DFT results

| compound | space group | system | method | remark | result | lab value |
|---|---|---|---|---|---|---|
| Sr2SiGeO6 | P21, #4 | at the lattice parameters of Ba2SiGeO6 | GW (G0W0 from r²SCAN) | - | calculated band-gap energy 6.25 eV | - |
| HgLuOS | Cmme, #67 | - | WC | - | calculated band-gap energy 0.00 eV | - |
| NaKCs2OI2 | Immm, #71 | - | MACE-MPA-0 (machine-learned potential) | - | elastic-constant Debye temperature T_D 125.7 K | - |
| Sr2Bi2O7 | Imma | -0.8% uniaxial strain along [001] | r²SCAN+D3(BJ)+SOC | - | calculated band-gap energy 0.88 eV | - |
| AuSrBaSb | F-43m, #216 | - | GGA-PBEsol | - | volume 31.4 Å^3/atom | - |
| ZnCuPtSr | R3m, #160 | uniaxially strained by +1.6% along [1-100] | r²SCAN | without LO-TO splitting | highest optical phonon frequency at Γ 222 cm⁻¹ | - |
| InHf2N | R-3m, #166 | - | r²SCAN | - | intrinsic resistivity at 300 K 23.8 μΩ-cm | - |
| SrCdZn | P4/nmm | - | HSE | without LO-TO splitting | highest optical phonon frequency at Γ 130 cm⁻¹ | - |
| Hg4SSe2Te | P2/m, #10 | - | r²SCAN | - | formation energy -0.07 eV per atom | - |
| InVPF6 | P3, #143 | - | TASK | - | maximum atom-resolved spin moment 2.771 Bohr magnetons | - |
| Ba6Se3TeS2 | C2/m, #12 | - | HSE | - | volume 36.5 Å^3/atom | - |
| FeIr3 | P4/mmm | +2.25% biaxial strain in the (001) plane | HSE | - | net magnetic moment μ 0.00 Bohr magnetons per atom | - |
| LaHBr2 | R3m | on the lattice of LaHCl2 | HSE06+D3 | - | mean nearest-neighbour distance 2.670 Å; average of the 6 shortest interatomic distances from the Br site 3.014 Å | - |
| Sc3AlN4 | I4/mmm | -1% biaxial strain in the (001) plane | vdW-DF-cx | - | strain energy 3.271 meV atom⁻¹; average in-plane normal stress (+ tensile, − compressive) -4.773 GPa | - |
| InAl2Y3N6 | C2/m, #12 | at the lattice parameters of Y3Sc2InN6 | HSE | - | calculated band-gap energy 2.13 eV | - |
| 2H-SiC | - | - | r²SCAN | - | wavenumber of the lowest-lying optical phonon at the Brillouin zone centre (negative if imaginary) 270.7 cm⁻¹; mean electronic dielectric constant ε_∞ 6.587; long-wavelength index of refraction (isotropic average) 2.566; birefringence (n_e − n_o) 0.066 | electronic permittivity 6.51 (2H, in the basal plane), refractive index 2.6686 (2H, at 500 nm); SiC (hexagonal (synthetic moissanite), P63mc): size of the birefringence 0.043 (single crystal, at 589 nm) |